Simulation summary

| Formula | Space group | System | Method | Result |
|---|---|---|---|---|
| CoGe₄ | Ccce | - | GGA-PBEsol | formation energy -0.09 eV per atom |
| BaMo₂O₄ | Imma | - | rSCAN | theoretical smallest direct gap 1.297 eV |
| Ga2NAs | P3m1 | +1% biaxial strain in the (0001) plane, other dimensions held | LDA | density of states within about 0.2 eV of the Fermi level 0.135 states/eV per atom; energy relative to the unstrained cell 2.276 meV/atom; mean in-plane stress, positive in tension 2.275 GPa |
| ordered Hf₁.₅Ti₀.₅MoPt | I4mm | - | MACE-MPA-0 (machine-learned potential) | bulk modulus 163 GPa |